Computed values

| Formula | System | Method | Remark | Result |
|---|---|---|---|---|
| otherwise Cl-covered Si(001)-2×1 with rebonded SB steps | reaction CH3* + H* → CH4(g) (recombinative desorption) at two neighbouring rebonded atoms at a step's foot (Si-CH3 and Ge-H), 4.73 nm² cell | transition-state theory on HSE06-D3(BJ)//r2SCAN+rVV10 | r2SCAN+rVV10 missed its lab check on barriers | log10 of the rate constant of crossing the barrier in s⁻¹ (400 °C) -6.0; log10 of the rate constant of crossing the barrier in s⁻¹ (600 °C) -1.6; log10 of the rate constant of crossing the barrier in s⁻¹ (800 °C) 1.3; log10 of the rate constant of crossing the barrier in s⁻¹ (1000 °C) 3.2 |
| Si(111):H with one H per top Si | etch step (*Si)SiH(OH)2 + HF(g) + H2O(g) → *SiH + H2O(g) + SiHF(OH)2(g) (HF breaking the last Si-Si back bond, with H2O as the proton's relay), A = 1.15 nm² per surface cell | transition-state theory on HSE06-D3(BJ)//r2SCAN+rVV10 | r2SCAN+rVV10 missed its lab check on barriers; a lower path may exist | log10 of the rate constant of crossing the barrier in s⁻¹ (from the adsorbed state, 25 °C) -19.3; log10 of the rate constant of crossing the barrier in s⁻¹ (from the adsorbed state, 250 °C) -6.1; log10 of the rate constant of crossing the barrier in s⁻¹ (from the adsorbed state, 600 °C) 0.9 |
| OH-terminated α-cristobalite SiO2(101), 4.9 single SiOH/nm² | reaction O-H* + HfCp(NMe2)3 → O-Hf(NMe2)3* + CpH (first ligand exchange), lateral cell area of 1.63 nm² | transition-state theory on ωB97M-V//r2SCAN+rVV10 | r2SCAN+rVV10 missed its lab check on barriers; a higher saddle may lie on the way | log10 of the rate constant of crossing the barrier in s⁻¹ (from the adsorbed state, 100 °C) 0.4; log10 of the rate constant of crossing the barrier in s⁻¹ (from the adsorbed state, 200 °C) 3.0; log10 of the rate constant of crossing the barrier in s⁻¹ (from the adsorbed state, 300 °C) 4.8; log10 of the rate constant of crossing the barrier in s⁻¹ (from the adsorbed state, 400 °C) 6.0 |
| clean GaAs(110) | reaction MoO2Cl2 → MoO2Cl* + Cl* (dissociative adsorption), lateral cell area of 1.35 nm² | transition-state theory on HSE06-D3(BJ)//r2SCAN+rVV10 | r2SCAN+rVV10 missed its lab check on barriers | log10 of the rate constant of crossing the barrier in s⁻¹ (from the adsorbed state, 100 °C) 9.2; log10 of the rate constant of crossing the barrier in s⁻¹ (from the adsorbed state, 200 °C) 9.9; log10 of the rate constant of crossing the barrier in s⁻¹ (from the adsorbed state, 300 °C) 10.3; log10 of the rate constant of crossing the barrier in s⁻¹ (from the adsorbed state, 400 °C) 10.6 |
| otherwise H-covered 4H-SiC(0001) with bilayer steps | reaction Br* + H* → HBr(g) (recombinative desorption) at an atom of a step's edge and a top atom bonded to it (C-Br and Si-H), 2.62 nm² cell | transition-state theory on r2SCAN+rVV10 | this method missed its lab check on barriers; a spin crossing wasn't calculated; a structure isn't fully relaxed; its electronic state is in doubt | log10 of the rate constant of crossing the barrier in s⁻¹ (1100 °C) 6.2; log10 of the rate constant of crossing the barrier in s⁻¹ (1350 °C) 7.5; log10 of the rate constant of crossing the barrier in s⁻¹ (1600 °C) 8.4 |
| clean TiN(100) | reaction MoF6 → MoF5* + F* (dissociative adsorption), lateral cell area of 1.16 nm² | transition-state theory on RPBE//r2SCAN+rVV10 | r2SCAN+rVV10 missed its lab check on barriers; a higher saddle may lie on the way; a structure isn't fully relaxed; its electronic state is in doubt; the path was followed in a higher electronic state | log10 of the rate constant of crossing the barrier in s⁻¹ (from the adsorbed state, 100 °C) 0.7; log10 of the rate constant of crossing the barrier in s⁻¹ (from the adsorbed state, 200 °C) 3.1; log10 of the rate constant of crossing the barrier in s⁻¹ (from the adsorbed state, 300 °C) 4.6; log10 of the rate constant of crossing the barrier in s⁻¹ (from the adsorbed state, 400 °C) 5.7 |
| clean GaN(0001) surface with gallium adatoms in a (2×2) arrangement | reaction NH3(g) → NH2* + H* (dissociative adsorption; NH2 goes to the Ga rest atom and H to the Ga adatom) at an adatom and the nearest rest atom (bare Ga and bare Ga), lateral cell area of 1.05 nm² | transition-state theory on r2SCAN+rVV10 | this method missed its lab check on barriers | log10 of the rate constant of crossing the barrier in s⁻¹ (from the adsorbed state, 700 °C) 7.1; log10 of the rate constant of crossing the barrier in s⁻¹ (from the adsorbed state, 900 °C) 8.1; log10 of the rate constant of crossing the barrier in s⁻¹ (from the adsorbed state, 1100 °C) 8.8 |
| otherwise adsorbate-free Ge(001)-(2×1) | reaction SiH2Cl* → SiH2* + Cl* (decomposition of an adsorbed fragment; the group's Cl moves to a surface Ge atom that is bonded to its site, and its Si atom bonds to a surface Ge atom that is bonded to its site) at neighbouring atoms of two dimers in one row (Ge-SiH2Cl and Ge-Cl), lateral cell area of 2.56 nm² | transition-state theory on HSE06-D3(BJ)//r2SCAN+rVV10 | r2SCAN+rVV10 missed its lab check on barriers | log10 of the rate constant of crossing the barrier in s⁻¹ (300 °C) 6.5; log10 of the rate constant of crossing the barrier in s⁻¹ (400 °C) 7.3; log10 of the rate constant of crossing the barrier in s⁻¹ (500 °C) 8.0 |
| H-covered Ge(001)-(2×1) with one C atom as the other half of the first atom's dimer | reaction H* + H* → H2(g) (recombinative desorption) at neighbouring atoms of two dimers in one row (Ge-H and Ge-H), lateral cell area of 2.56 nm² | transition-state theory on r2SCAN+rVV10 | this method missed its lab check on barriers | log10 of the rate constant of crossing the barrier in s⁻¹ (300 °C) -1.0; log10 of the rate constant of crossing the barrier in s⁻¹ (400 °C) 1.2; log10 of the rate constant of crossing the barrier in s⁻¹ (500 °C) 2.7 |
| AlN(10-10), with one NH2 on each top Al and one H on each top N | etch step *Al + *NH2 + HF(g) + H2O(g) → *Al-F + H2O(g) + NH3(g) (HF turning NH2 into NH3, with H2O as the proton's relay), 0.93 nm² cell | transition-state theory on r2SCAN+rVV10 | not checked against measurements | log10 of the rate constant of crossing the barrier in s⁻¹ (from an intermediate, 25 °C) 6.8; log10 of the rate constant of crossing the barrier in s⁻¹ (from an intermediate, 250 °C) 9.4; log10 of the rate constant of crossing the barrier in s⁻¹ (from an intermediate, 600 °C) 10.8 |
| hydroxyl-covered β-Ga2O3(010) surface bearing 5.8 terminal and 5.8 bridging OH groups nm⁻² | reaction O-GaMe2* + H2O → O-GaMe(OH)* + CH4 (co-reactant's ligand exchange; following O-H* + GaMe3 → O-GaMe2* + CH4; the grafted Ga is bonded to one O and one OH of the surface), lateral cell area of 1.37 nm² | transition-state theory on r2SCAN+rVV10 | this method missed its lab check on barriers | log10 of the rate constant of crossing the barrier in s⁻¹ (from the adsorbed state, 400 °C) 7.0 |
| hydroxylated monoclinic ZrO2(-111), with 4.5 bridging OH per nm² | reaction O-Zr(C5H5)(NMe2)2* → O-Zr(C5H5)(NMeCH2)* + HNMe2 (hydrogen transfer between ligands; following O-H* + ZrCp(NMe2)3 → O-Zr(C5H5)(NMe2)2* + HNMe2; the grafted Zr is bonded to two O of the surface), 1.33 nm² cell | transition-state theory on ωB97M-V//r2SCAN+rVV10 | not checked against measurements; the products lie above the transition state | log10 of the rate constant of crossing the barrier in s⁻¹ (100 °C) -15.8; log10 of the rate constant of crossing the barrier in s⁻¹ (200 °C) -9.7; log10 of the rate constant of crossing the barrier in s⁻¹ (300 °C) -5.7; log10 of the rate constant of crossing the barrier in s⁻¹ (400 °C) -2.9 |
| Ru(0001) with 8.9 O per nm² on its terrace | etch step *RuO + *O → RuO2(g) (the Ru is an adatom, and takes O from the terrace), 1.01 nm² cell | transition-state theory on RPBE//r2SCAN+rVV10 | not checked against measurements; the products lie above the transition state | log10 of the rate constant of crossing the barrier in s⁻¹ (25 °C) 5.4; log10 of the rate constant of crossing the barrier in s⁻¹ (250 °C) 8.9; log10 of the rate constant of crossing the barrier in s⁻¹ (600 °C) 10.7 |
| unpassivated clean InAs(110) surface | reaction Ga (adatom) + In (top layer) → Ga (top layer) + In (adatom) (an adatom's exchange into the top layer), lateral cell area of 1.57 nm² | transition-state theory on rev-vdW-DF2//r2SCAN+rVV10 | not checked against measurements | log10 of the rate constant of crossing the barrier in s⁻¹ (400 °C) 6.0; log10 of the rate constant of crossing the barrier in s⁻¹ (550 °C) 7.1; log10 of the rate constant of crossing the barrier in s⁻¹ (700 °C) 8.0 |
| α-AlF3(01-12) with one added AlF3 unit | ligand transfer F* + AlCl2(CH3) → Cl* + AlFCl(CH3), which hands Cl to the added Al atom (originally bonded to 5 F), 1.92 nm² cell | transition-state theory on HSE06-D3(BJ)//r2SCAN+rVV10 | r2SCAN+rVV10 missed its lab check on barriers; a higher saddle may lie on the way; a lower path may exist; the barrier may be largely the molecule's release from another site | log10 of the rate constant of crossing the barrier in s⁻¹ (from the adsorbed state, 150 °C) -21.9; log10 of the rate constant of crossing the barrier in s⁻¹ (from the adsorbed state, 250 °C) -15.1; log10 of the rate constant of crossing the barrier in s⁻¹ (from the adsorbed state, 350 °C) -10.4 |
| clean amorphous HfO2 surface | ligand transfer O* + SO2Cl2 → O-SO2Cl* + Cl*, which hands Cl to a top Hf atom (originally bonded to 5 O), A = 1.19 nm² per surface cell | transition-state theory on HSE06-D3(BJ)//r2SCAN+rVV10 | not checked against measurements; one patch of a glass that a learned potential made | log10 of the rate constant of crossing the barrier in s⁻¹ (from the adsorbed state, 150 °C) 6.4; log10 of the rate constant of crossing the barrier in s⁻¹ (from the adsorbed state, 250 °C) 7.5; log10 of the rate constant of crossing the barrier in s⁻¹ (from the adsorbed state, 350 °C) 8.2 |
| clean AlAs(110) | reaction AsH2C(CH3)3(g) → AsHC(CH3)3* + H* (dissociative adsorption; AsHC(CH3)3 goes to the Al atom and H to the As atom) at two bonded surface atoms (bare Al and bare As), 1.36 nm² cell | transition-state theory on RPBE//r2SCAN+rVV10 | r2SCAN+rVV10 missed its lab check on barriers | log10 of the rate constant of crossing the barrier in s⁻¹ (from the adsorbed state, 400 °C) 4.9; log10 of the rate constant of crossing the barrier in s⁻¹ (from the adsorbed state, 550 °C) 6.4; log10 of the rate constant of crossing the barrier in s⁻¹ (from the adsorbed state, 700 °C) 7.4 |